Calculated properties

Calculations on C5FeO5 in C2/c (-2% biaxial strain in the (001) plane) with HISS (remark: doubtful) yield a hole effective mass (harmonic mean over directions) of 6.172 mₑ.

With AM05, we obtain for SrMg2P2O8 in P-3 (remark: doubtful) a hole effective mass (harmonic mean over directions) of 4.044 mₑ.

Calculations on wurtzite ZnSe (+3% uniaxial strain along [11-20]) with DFT-r2SCAN yield a hole effective mass (harmonic mean over directions) of 0.349 mₑ, a ΔE vs. the undeformed cell of 4.852 meV per atom and a uniaxial tensile stress (negative in compression) of 2.251 GPa. When unstrained ZnSe (zincblende, F-43m) is measured, the hole mass is 0.6 m_e.

Calculations on Pb2CPNIBr in Pm with GLLB-SC yield a hole effective mass (harmonic mean over directions) of 0.852 mₑ.

Calculations on BaCa4Te3Se2 in Cm, #8 (+2.4% biaxial strain in the (010) plane) with r²SCAN+D4 yield a hole effective mass (harmonic mean over directions) of 0.411 mₑ, a ΔE vs. the undeformed cell of 9.027 meV per atom and an average in-plane stress (tensile positive) of 1.845 GPa.

With DFT-PBEsol, we obtain for Ba2Cu2Cd2S5 in C2/m a hole effective mass (harmonic mean over directions) of 0.617 mₑ, a polycrystalline shear modulus in the Voigt-Reuss-Hill approximation of 23.92 GPa, an E_Hill of 61.51 GPa, an isotropic Poisson ratio (VRH) of 0.285 and a longitudinal wave velocity of the polycrystalline aggregate of 3.850 km/s.

With DFT (LDA), we obtain for Ca2As2O7 in P-1, #2 (remark: doubtful) a hole effective mass (harmonic mean over directions) of 2.998 mₑ.

With DFT-PBEsol, we obtain for Ga2S2Te in I4_1md, #109 (-0.5% uniaxial strain along [100]) (remark: doubtful) a hole effective mass (harmonic mean over directions) of 0.486 mₑ.

With DFT-PBEsol, we obtain for BeHgZn3S5 in Imm2, #44 a hole effective mass (harmonic mean over directions) of 0.394 mₑ, a polycrystalline shear modulus in the Voigt-Reuss-Hill approximation of 31.98 GPa, an E_Hill of 84.37 GPa, an isotropic Poisson ratio (VRH) of 0.319 and a longitudinal wave velocity of the polycrystalline aggregate of 4.965 km/s.

With rVV10, we obtain for C16H11IO in P1, #1 a hole effective mass (harmonic mean over directions) of 2.095 mₑ, a polycrystalline shear modulus in the Voigt-Reuss-Hill approximation of 3.50 GPa, an E_Hill of 9.60 GPa and an isotropic Poisson ratio (VRH) of 0.373.

Calculations on CoAlCl6 in C2/c, #15 with r²SCAN+rVV10 (remark: doubtful) yield a hole effective mass (harmonic mean over directions) of 4.394 mₑ.

With DFT-PBEsol, we obtain for Bi2WO6 in Aea2 (-4.5% biaxial strain in the (001) plane, other dimensions held) (remark: doubtful) a hole effective mass (harmonic mean over directions) of 1.679 mₑ.

Calculations on Cu4Cd2SiGeS8 in Amm2, #38 with DFT-r2SCAN yield a hole effective mass (harmonic mean over directions) of 0.517 mₑ.

With AK13, we obtain for Ba3ZrTi2O9 in Amm2, #38 (-1% biaxial strain in the (001) plane) (remark: doubtful) a hole effective mass (harmonic mean over directions) of 1.706 mₑ.

Calculations on Sc2Hg3Sb4 in P-43m, #215 (+2.4% uniaxial strain along [110]) with vdW-DF2 yield a hole effective mass (harmonic mean over directions) of 0.131 mₑ.

With r²SCAN+D3(BJ), we obtain for In7GaSe4S4 in P3m1 (+1.5% uniaxial strain along [0001], other dimensions held) a hole effective mass (harmonic mean over directions) of 0.377 mₑ, a ΔE vs. the undeformed cell of 0.521 meV per atom and a uniaxial tensile stress (negative in compression) of 0.462 GPa.